DFT results

- Gd3Pt [Pnma]: DFT (r2SCAN) maximum local moment m_max 7.28 μ_B, saturation magnetic polarisation J_s 2.39 T, magnitude of the spin polarization at the Fermi level 15 %, energy by which FM order is favored over the best competing order 7 meV per magnetic atom
- Y6RuO12 [R-3]: DFT (r2SCAN) atomic volume 13.4 Å³/atom
- AgMgInS3 [Cm]: r²SCAN+rVV10 lattice thermal conductivity along the most conductive direction at 300 K (BTE, r2SCAN) 2.43 W m-1 K-1
- rock-salt TiN [Fm-3m]: phonons alone in r²SCAN, at 300 K electron MFP at 300 K (r²SCAN, incl. SOC correction if any) 3.8 nm, intrinsic (phonon-limited) resistivity ρ_e-ph at T = 300 K (r²SCAN plus SOC correction, if any) 16.33 uOhm cm
- MgCd2O3 [Cmc2_1]: AMSET without the carriers' screening of phonons (r²SCAN's bands fitted to HSE06's, with spin-orbit coupling) Fröhlich scattering fraction for electrons in the impurity-free crystal at 600 K 81 %, ratio of the maximum n-type power factor along the best axis to the worst-axis power factor at the same carrier concentration (AMSET, 600 K) 1.1, peak n-type thermoelectric power factor S²σ at 600 K along the most favorable axis, from AMSET 2.6 μW/(cm K²), n-type electrical conductivity from AMSET at a carrier density of 10¹⁹ cm⁻³ and T = 600 K 43 S/cm, electron mobility at n = 10¹⁹ cm⁻³ and 600 K (AMSET) 27 cm²/(V s)
- ordered Hf0.5Zr2.5N2 [C2/m]: Meep, on r²SCAN WGP ER (λ = 365 nm) 21.7 dB, WGP transmission T (λ = 365 nm) 64 %
- La4Bi2O9 [P1]: hybrid DFT (HSE06) magnetic moment 0.00 Bohr magnetons per atom
- Fe6Ga2Al [C2/m], (010) surface: DFT (r2SCAN) workfunction 4.70 eV
- Sn2Te3 [R-3m]: r²SCAN+rVV10 (remark: without scattering by electrons; metallic, and in good metals electrons carry most of the heat; the lattice part leaves out scattering by electrons, so may be too high) lattice thermal conductivity along the a axis at 300 K from the Boltzmann transport equation with r2SCAN 2.29 W m-1 K-1, BTE-calculated b-direction phonon thermal conductivity κ_ph at 300 K in r2SCAN 2.29 W m-1 K-1, phonon thermal conductivity along the c axis at 300 K from r2SCAN Boltzmann transport calculations 0.78 W m-1 K-1, mean κ_lat at 300 K with no phonon–isotope scattering (r2SCAN phonon BTE) 1.81 W m-1 K-1, lattice thermal conductivity along the most conductive direction at 300 K (BTE, r2SCAN) 2.29 W m-1 K-1
- Sr4TiN4 [P-1]: r²SCAN+rVV10 lattice thermal conductivity along the a axis at 300 K from the Boltzmann transport equation with r2SCAN 2.98 W m-1 K-1, BTE-calculated b-direction phonon thermal conductivity κ_ph at 300 K in r2SCAN 2.70 W m-1 K-1, phonon thermal conductivity along the c axis at 300 K from r2SCAN Boltzmann transport calculations 2.69 W m-1 K-1, MFP below which phonons contribute 50% of κ_lat at 300 K (r²SCAN, BTE) 38.9 nm, mean κ_lat at 300 K with no phonon–isotope scattering (r2SCAN phonon BTE) 2.87 W m-1 K-1, τ_4ph⁻¹/τ_tot⁻¹ for heat-carrying modes (r2SCAN-BTE, T = 300 K) 7.8 %
- chalcopyrite MgSiAs2: r²SCAN+rVV10 low-frequency dielectric constant 10.8
- Sr2CdP2 [Cmc2_1]: r²SCAN+rVV10 shear modulus 31 GPa, Young's modulus 77 GPa
- In3S4 [R-3m]: DFT (r2SCAN) width of the transparency window above the lowest plasmon 1.02 eV, width of the hyperbolic energy window 1.00 eV, chroma C* 13, CIELAB lightness 52, CIELAB red–green component 8, b* component in CIE L*a*b* color space -11
- Ba3GaSbO7 [I4mm]: hybrid DFT (HSE06) magnetic moment 0.00 Bohr magnetons per atom
- Cu3NbTe2Se2 [Cmm2]: DFT (r2SCAN) shear modulus 24 GPa, Young's modulus 60 GPa
- Ce2In3Ge3 [Pmmm]: DFT (r2SCAN) ΔE_f -0.51 eV per atom